## FeO4 (#15), at 1.5 GPa
r2SCAN+D3(BJ) results
remark: doubtful: two programs disagree under rev-vdW-DF2
cell volume per atom: 11.9 Å3/atom

## Hf3Nb2Pt (#65)
SevenNet-l3i5 (machine-learned potential) results
min. optical phonon freq. at Γ (imag. as negative): 36.28 cm-1

## Al9Y3N2 (P-3m1)
SevenNet-l3i5 (machine-learned potential) results
polycrystalline shear modulus in the Voigt-Reuss-Hill approximation: 24.61 GPa
E_Hill: 62.90 GPa
elastic stiffness c11: 78.35 GPa
elastic stiffness c12: 44.13 GPa
elastic stiffness c13: 19.71 GPa
elastic stiffness c33: 101.7 GPa

## Hf2Co6B (Fm-3m)
MACE-MPA-0 (machine-learned potential) results
longitudinal sound velocity vl (polycrystalline): 5.098 km/s
polycrystalline shear wave velocity: 2.667 km/s
Debye characteristic temperature from elastic data: 387.9 K

## zinc-blende SiSn
MACE-MPA-0 (machine-learned potential) results
cell volume per atom: 27.3 Å3/atom

## Cd8S6TeSe (#6)
SevenNet-0 (machine-learned potential) results
compression modulus: 46 GPa

## Ba2SrZr2HfO9 (#164)
GW (G0W0 from r2SCAN) results
calculated direct band gap: 5.266 eV

## Nb5Mo (P4/mmm)
AM05 results
D(E) averaged from about 0.2 eV below to about 0.2 eV above EF: 1.202 states/eV per atom

## CdHgZn2Te4 (#6), (001) plane strained biaxially by -1.2%
r²SCAN results
cell volume per atom: 31.5 Å3/atom

## Ta3Nb4Fe (#123), spin-polarized, FM
PBEsol results
ΔEf: -0.01 eV atom⁻¹

## Zr3S4Te2 (#12)
SevenNet-l3i5 (machine-learned potential) results
remark: doubtful: it includes the strain energy of another functional's geometry
ΔEf: -1.30 eV atom⁻¹

## LaRhAuGa2 (P4/nmm)
r2SCAN+rVV10 results
D(E) averaged from about 0.2 eV below to about 0.2 eV above EF: 0.734 states/eV per atom